Task: estimate the GGA-PBEsol result for orthorhombic MgZn₂S₃ [C222].
Answer: volume per atom 20 A^3/atom

Task: estimate the BLYP result for tetragonal Sc₂Ti₂BiSb [I4mm].
Answer: calculated energy band gap 0.0 eV

Task: estimate the SCAN result for cubic SrTiIrGa [F4̄3m].
Answer: heat of formation -0.2 eV atom⁻¹

Task: estimate the LAK result for cubic Ni [Pm3̄n].
Answer: electronic density of states near the Fermi level (within about 0.2 eV) 1.050 states/eV per atom, electron spin polarization in an energy window around E_F -75.58 % and maximum atom-resolved spin moment 0.863 μ_B
Experiment gives Ni (fcc, Fm-3m) an ordered moment of 0.6 μB (for Ni, 0 K, neutron diffraction).